Computed values

thermal ALD of Rh on Rh(100) from [RhCl(PF3)2]2, then N2H4, doses: 10 Pa for 2 s then 100 Pa for 10 s, with 5 s purges by a mean-field microkinetic model on RPBE//rev-vdW-DF2 (worse than guessing on published processes) (remark: this model missed its lab check; no growth of Rh; that may be false, as this functional puts deposition too far uphill) -> net GPC (Rh, 100 °C) 0.027 atoms/nm²